First-principles data

Compound & Symmetry & Case & Theory & Remark & Result & lab value \\
\hline
Mg2ScPd2 & C2/m & - & PET-OMAD-S (machine-learned potential) & - & minimum optical phonon frequency ω$_{min}$ at the Γ point (imaginary modes negative) 78.93 cm-1 & - \\
ScCuTe$_2$ & P$\bar{4}$2$_1$m & - & GAM & - & hole effective mass (harmonic mean over directions) 0.343 m0; shear modulus (VRH average) 10.02 GPa; VRH-averaged elastic modulus E 27.50 GPa; elastic constant C$_{11}$ 56.11 GPa; elastic constant C$_{12}$ 28.55 GPa & - \\
Rb$_2$ZrCl$_2$I$_4$ & C2/m & - & PET-OMat-S (machine-learned potential) & - & formation enthalpy -1.6 eV atom⁻¹ & - \\
Au$_2$SnSb & R$\bar{3}$m & -0.75% biaxial strain in the (11-20) plane & DFT-PBEsol & - & minimum optical phonon frequency ω$_{min}$ at the Γ point (imaginary modes negative) 79.63 cm-1 & - \\
ZrPdSi & P$\bar{6}$m2 & - & DFT-PBEsol & - & formation enthalpy -0.9 eV atom⁻¹ & - \\
Rb$_2$LuGaBr$_3$Cl$_3$ & P1 & - & PET-OMAD-S (machine-learned potential) & doubtful: the cell and its end members may not have kept one structure & mixing energy relative to Rb$_2$LuGaBr$_6$ and Rb$_2$LuGaCl$_6$ in the R$\bar{3}$ structure -5.533 meV per atom & - \\
Ta$_2$W$_4$Mo & R$\bar{3}$m & - & PET-MAD-S 1.6 (machine-learned potential) & without LO-TO splitting & highest phonon wavenumber at q = 0 (without LO–TO splitting) 209 cm-1 & - \\
CsAlSe$_2$ & Ama2 & on the lattice of CsAlTe2 & DFT (r2SCAN) & without LO-TO splitting & highest phonon wavenumber at q = 0 (without LO–TO splitting) 402 cm-1 & - \\
Sc$_8$In & I4/mmm & - & r2SCAN+SOC & doubtful: it includes the strain energy of another functional's geometry & formation enthalpy -0.1 eV atom⁻¹ & - \\
lithia (Li$_2$O) & P4$_2$/mnm & - & HSE06+BSE & - & binding energy of the first direct exciton 0.712 eV; lowest dipole-allowed exciton energy 4.498 eV; index of refraction at 589 nm (excitons included) 1.887 & Li2O (Fm-3m): refractive index 1.64 (at 590 nm) \\
Si4Ge3Sn & R3m & - & hybrid DFT (HSE06) & - & computed VBM–CBM gap 0.3 eV & - \\
Hf3TiCN2 & I4mm & - & MACE-MPA-0 (machine-learned potential) & without LO-TO splitting & highest phonon wavenumber at q = 0 (without LO–TO splitting) 548 cm-1 & - \\